First-principles data

Within MACE-MPA-0 (machine-learned potential), neutral Ir on the Mo site in Co2IrMo (space group P4/mmm) (32-atom cell, from the pure elements) is found to have an E_f of 0.94 eV.
Ga3AlPd10Mg2 (space group Amm2) was studied in SG4, where its mean atomic volume equals 14.6 Å3/atom.
Within DFT-r2SCAN, Ga5AlAg12 (space group P-62m) is found to have a ΔHf of -0.02 eV/atom.
Al substituting for Mo in TaWMo2Se8 (space group Imm2) (1 in 4) was studied in r2SCAN+D3(BJ), where its lattice constant a equals 3.377 Å, its unit-cell edge length b equals 25.69 Å, its cell length c equals 5.852 Å, its average distance from the dopant site to its 6 nearest neighbors equals 2.545 Å and its relative change in mean atomic volume equals 1.596 %.
Ga-site Ti in VGa3O7 (space group R3m) (1 in 9) was studied in DFT-r2SCAN, where its total spin magnetic moment of the cell equals 0.997 Bohr magnetons and its maximum local spin moment equals 0.868 Bohr magnetons.
Within DFT-PBEsol, a neutral vacant Mg site (site 2 of 2) in ZnCd4Mg3O8 (space group Pmm2) (32-atom cell) (remark: doubtful: the moment doesn't fit the electron count, so bands are partly filled on this k-mesh) is found to have a total spin magnetic moment of the cell of 1.624 Bohr magnetons and a maximum local spin moment of 0.204 Bohr magnetons.
Within mBEEF, P substituting for Te (site 3 of 4) in MgCd4SeTe4 (space group Cm) (1 in 12) is found to have a computed largest eigenvalue gap in the neighborhood of the Fermi level of 1.343 eV and a computed energy separation between the highest filled and lowest empty states of 0.000 eV.
Within DFT-PBEsol, Al2Se3(110) surface (space group Imm2) (7.3 Å film) is found to have an ionisation energy of 6.18 eV.